1. UMn6Ge6(011) slab [#71]: DFT-r2SCAN surface energy per unit area 1.4 J m-2
2. Ti3GeO8(110) slab [#21]: DFT-r2SCAN surface energy per unit area 1.0 J m-2
3. ZrCuSiP(102) slab [#129]: DFT-r2SCAN surface energy per unit area 1.5 J m-2
4. ZrAuGa [P-6m2], (20-23) surface: DFT-r2SCAN surface energy per unit area 1.7 J m-2
5. MnFeGa(0001) slab [#194]: DFT-r2SCAN (remark: perhaps lowered by a distortion) surface energy per unit area 1.6 J m-2
6. ThCuAs2(101) slab [#129]: DFT-r2SCAN surface energy per unit area 1.0 J m-2
7. CaCu6Ge2(001) slab [#123]: DFT-r2SCAN surface energy per unit area 1.1 J m-2
8. BaCu2O2 [I41/amd], (103) surface: DFT-r2SCAN surface energy per unit area 0.7 J m-2
9. La2ZnO4(210) slab [#62]: DFT-r2SCAN surface energy per unit area 0.7 J m-2
10. tetragonal SiS2(112) slab: DFT-r2SCAN surface energy per unit area 0.7 J m-2
11. NaPd4Zn8(101) slab [#139]: DFT-r2SCAN surface energy per unit area 1.1 J m-2
12. La3Sb5O12(100) slab [#217]: DFT-r2SCAN surface energy per unit area 0.6 J m-2
13. PbGa2O4(010) slab [#40]: DFT-r2SCAN surface energy per unit area 0.9 J m-2
14. SrAu2Al2(001) slab [#139]: DFT-r2SCAN surface energy per unit area 1.0 J m-2
15. Ti4GeSi7(012) slab [#24]: DFT-r2SCAN surface energy per unit area 1.9 J m-2
16. barite-type BaSeO4(210) slab: DFT-r2SCAN surface energy per unit area 0.4 J m-2
17. Zr5GaSn3(11-20) slab [#193]: DFT-r2SCAN surface energy per unit area 1.7 J m-2
18. Co6AlSi(113) slab [#123]: DFT-r2SCAN surface energy per unit area 2.4 J m-2
19. Zr2Nb2C3(201) slab [#12]: DFT-r2SCAN surface energy per unit area 2.4 J m-2
20. BaCu2Ge(101) slab [#59]: DFT-r2SCAN surface energy per unit area 0.7 J m-2
21. Y2Ga7(11-2) slab [#12]: DFT-r2SCAN surface energy per unit area 0.8 J m-2
22. chalcopyrite GaAlAs2 [I-42d], (211) surface: r2SCAN+rVV10 surface energy per unit area 1.1 J m-2
23. La2Ni16Ga(11-23) slab [#160]: DFT-r2SCAN surface energy per unit area 1.9 J m-2
24. GdCuAs2(101) slab [#129]: DFT-r2SCAN surface energy per unit area 1.0 J m-2
25. CaCu2O2(100) slab [#141]: DFT-r2SCAN surface energy per unit area 0.8 J m-2
26. Co(211) slab [#225]: DFT-r2SCAN surface energy per unit area 2.7 J m-2; vs lab value: Co (Fm-3m): mean surface energy = 1.95 J/m² (solid-vapour, near melting point)
27. Lu4Mg3O9(10-17) slab [#155]: DFT-r2SCAN surface energy per unit area 1.2 J m-2
28. LiNi4Zn8(100) slab [#139], ISPIN = 1: DFT-r2SCAN surface energy per unit area 1.3 J m-2
29. CaAuIn(101) slab [#62]: DFT-r2SCAN surface energy per unit area 0.8 J m-2
30. FeSi-type RuSi(100) slab [#198]: DFT-r2SCAN surface energy per unit area 2.3 J m-2
31. Cu4Al(201) slab [#198]: DFT-r2SCAN surface energy per unit area 1.7 J m-2
32. ZnAlSbTe(11-20) slab [#160]: DFT-r2SCAN surface energy per unit area 0.5 J m-2